Simulation summary

At the r2SCAN ΔSCF on r2SCAN+rVV10 geometries level, a Nb atom (bonded to H and 5 Cl) of intact adsorbed NbCl5 on H-terminated Si(100)-(2×1) (one H per dimer atom) (coverage = 0.85/nm2) (remark: not checked against measurements; less sure for a transition metal in a compound) shows an initial-state part of the Nb 3d5/2 shift (relative to Nb bonded to 5 Cl in gaseous NbCl5) of -0.50 eV.